Simulation summary

Crystal & Case & Functional & O–I interatomic distance [Å] \\
\hline
gaseous IO⁻ & singlet, anion of: iodine monoxide & ωB97X-D3(BJ) & 1.920 \\